Calculations on gaseous ZrCl4(NCMe) (name: (acetonitrile)tetrachlorozirconium) with G0W0@ωB97X-D3(BJ)//ωB97X-D3(BJ) (remark: not checked against measurements) yield a binding energy of occupied level 13 (counted from the highest, with levels of like energy grouped) of 23.9 eV, a binding energy of occupied level 14 (counted from the highest, with levels of like energy grouped) of 26.4 eV, a binding energy of occupied level 15 (counted from the highest, with levels of like energy grouped) of 30.4 eV and a binding energy of occupied level 16 (counted from the highest, with levels of like energy grouped) of 38.3 eV.

Calculations on gaseous Ga(vinyl)2 (name: divinylgallium) with G0W0@ωB97X-D3(BJ)//ωB97X-D3(BJ) (remark: not checked against measurements) yield a binding energy of occupied level 13 (counted from the highest, with levels of like energy grouped) of 24.0 eV, a binding energy of occupied level 14 (counted from the highest, with levels of like energy grouped) of 24.1 eV, a binding energy of occupied level 15 (counted from the highest, with levels of like energy grouped) of 25.6 eV and a binding energy of occupied level 16 (counted from the highest, with levels of like energy grouped) of 25.8 eV.

Calculations on gaseous Mo(CO)5(NMe3) (name: pentacarbonyl(trimethylamine)molybdenum) with G0W0@ωB97X-D3(BJ)//ωB97X-D3(BJ) (remark: not checked against measurements) yield a binding energy of occupied level 13 (counted from the highest, with levels of like energy grouped) of 16.9 eV, a binding energy of occupied level 14 (counted from the highest, with levels of like energy grouped) of 17.3 eV, a binding energy of occupied level 15 (counted from the highest, with levels of like energy grouped) of 17.7 eV, a binding energy of occupied level 16 (counted from the highest, with levels of like energy grouped) of 18.4 eV, a binding energy of occupied level 17 (counted from the highest, with levels of like energy grouped) of 18.8 eV and a binding energy of occupied level 18 (counted from the highest, with levels of like energy grouped) of 20.8 eV.

With G0W0@ωB97X-D3(BJ)//ωB97X-D3(BJ), we obtain for gaseous TiCp(NMe2)3 (name: (cyclopentadienyl)tris(dimethylamido)titanium) (remark: not checked against measurements) a binding energy of occupied level 13 (counted from the highest, with levels of like energy grouped) of 15.2 eV, a binding energy of occupied level 14 (counted from the highest, with levels of like energy grouped) of 15.5 eV, a binding energy of occupied level 15 (counted from the highest, with levels of like energy grouped) of 17.4 eV, a binding energy of occupied level 16 (counted from the highest, with levels of like energy grouped) of 17.8 eV, a binding energy of occupied level 17 (counted from the highest, with levels of like energy grouped) of 19.4 eV and a binding energy of occupied level 18 (counted from the highest, with levels of like energy grouped) of 22.3 eV.

With G0W0@ωB97X-D3(BJ)//ωB97X-D3(BJ), we obtain for gaseous W(CO)5(NMe3) (name: pentacarbonyl(trimethylamine)tungsten) (remark: not checked against measurements) a binding energy of occupied level 13 (counted from the highest, with levels of like energy grouped) of 15.3 eV, a binding energy of occupied level 14 (counted from the highest, with levels of like energy grouped) of 15.6 eV, a binding energy of occupied level 15 (counted from the highest, with levels of like energy grouped) of 15.9 eV, a binding energy of occupied level 16 (counted from the highest, with levels of like energy grouped) of 17.0 eV, a binding energy of occupied level 17 (counted from the highest, with levels of like energy grouped) of 17.4 eV and a binding energy of occupied level 18 (counted from the highest, with levels of like energy grouped) of 17.6 eV.

Calculations on gaseous Rh(NH2)(chd) (name: amido(1,3-cyclohexadiene)rhodium) with G0W0@ωB97X-D3(BJ)//ωB97X-D3(BJ) (remark: not checked against measurements) yield a binding energy of occupied level 13 (counted from the highest, with levels of like energy grouped) of 14.6 eV, a binding energy of occupied level 14 (counted from the highest, with levels of like energy grouped) of 15.2 eV, a binding energy of occupied level 15 (counted from the highest, with levels of like energy grouped) of 15.6 eV, a binding energy of occupied level 16 (counted from the highest, with levels of like energy grouped) of 16.6 eV, a binding energy of occupied level 17 (counted from the highest, with levels of like energy grouped) of 17.3 eV and a binding energy of occupied level 18 (counted from the highest, with levels of like energy grouped) of 19.7 eV.

Calculations on gaseous Fe(allyl) (name: (allyl)iron) with G0W0@ωB97X-D3(BJ)//ωB97X-D3(BJ) (remark: not checked against measurements; a ground state's spin is unsure) yield a binding energy of occupied level 13 (counted from the highest, with levels of like energy grouped) of 13.6 eV, a binding energy of occupied level 14 (counted from the highest, with levels of like energy grouped) of 13.6 eV, a binding energy of occupied level 15 (counted from the highest, with levels of like energy grouped) of 13.8 eV, a binding energy of occupied level 16 (counted from the highest, with levels of like energy grouped) of 14.9 eV, a binding energy of occupied level 17 (counted from the highest, with levels of like energy grouped) of 15.0 eV and a binding energy of occupied level 18 (counted from the highest, with levels of like energy grouped) of 16.5 eV.

Calculations on gaseous SbOCl2 (name: dichlorooxoantimony) with G0W0@ωB97X-D3(BJ)//ωB97X-D3(BJ) (remark: not checked against measurements) yield a binding energy of occupied level 13 (counted from the highest, with levels of like energy grouped) of 14.4 eV, a binding energy of occupied level 14 (counted from the highest, with levels of like energy grouped) of 15.1 eV, a binding energy of occupied level 15 (counted from the highest, with levels of like energy grouped) of 18.4 eV, a binding energy of occupied level 16 (counted from the highest, with levels of like energy grouped) of 25.1 eV, a binding energy of occupied level 17 (counted from the highest, with levels of like energy grouped) of 25.7 eV and a binding energy of occupied level 18 (counted from the highest, with levels of like energy grouped) of 25.8 eV.